| Compound | Symmetry | Functional | Remark | Energy of mixing from GaAlO3 and GaScO3 in the R3c structure [meV/atom] |
|---|---|---|---|---|
| AlGa2O6Sc | #146 | rSCAN | doubtful: it includes the strain energy of another functional's geometry | 15.34 |